formula	space group	functional	abs. cross section per particle volume (small sphere in water, 400–700 nm) [μm²/μm³]	abs. cross section per particle volume (small sphere in water, 700–1350 nm) [μm²/μm³]
HfNiPtGa	No. 216	r²SCAN	15	8.6
La4RhIn3	No. 123	r²SCAN	17	5.6
CaLaPt5Ge2	No. 123	r²SCAN	16	3.7
Ca2Ir2Zn3In	No. 8	r²SCAN	17	5.4
ordered BaMg0.5Zn0.5	No. 123	r²SCAN	32	9.9
TiPtSi	No. 62	r²SCAN	14	3.5
Sn3Sb	P4/mmm	r2SCAN+rVV10	4.7	1.0
La3Cu4Ga4	No. 71	r²SCAN	25	5.5
Ti3AuAl2	No. 123	r²SCAN	16	5.7
SrSbAs	No. 11	r2SCAN+rVV10	19	5.1
Mg2Al	No. 12	r²SCAN	4.2	1.2
LaIr2Al9	No. 141	r²SCAN	12	4.3
AgAu6Sn2	No. 12	r²SCAN	17	3.0
BaCaCuAl	No. 160	r2SCAN+rVV10	51	5.6
SrPtGa2Si	Imm2	r²SCAN	14	6.7
YNiSi	No. 62	r²SCAN	16	7.2
Y2ZnSi2	P4/mbm	r²SCAN	12	5.7
LaCu4Zn	F-43m	r²SCAN	15	4.3
Mg3In5Ga3	P-62m	r²SCAN	6.9	1.1
Yb2Zn17	No. 166	r²SCAN	9.9	3.9
Y2CuAg	No. 38	r²SCAN	30	5.7
YPd2In7	No. 139	r²SCAN	14	4.0
Fe3Sn2S2	No. 166	r²SCAN	15	5.3
Ca2Pd4AuGa3	No. 115	r²SCAN	26	4.3
Ba2Au3Al5	No. 72	r²SCAN	23	5.3
Pd5AuP	No. 123	r²SCAN	17	4.9
In5Ga2	No. 127	r²SCAN	3.0	0.79
NaAuSnTe2	No. 13	r2SCAN+rVV10	9.7	3.8
La2MgIr3Ge4	No. 115	r²SCAN	21	6.6
Sc5NiGa2	No. 55	r²SCAN	18	6.0
BaSr7Nb8O24	No. 221	r²SCAN	14	52
Sc6FeAs2	P-62m	r²SCAN	17	6.3